DFT results

compound; theory; remark; per-cation energy referenced to the corresponding crystalline oxide [eV]
amorphous SiO2/largely crystalline HfO2 with an oxide layer of W, at 10.9×10¹⁴ cations/cm²; r2SCAN meta-GGA; "a learned potential made the glass; this method failed its lab check"; 0.324